First-principles data

[HSE06] C10H24BrN2NaO5 (#5): calculated E_gap = 6.43 eV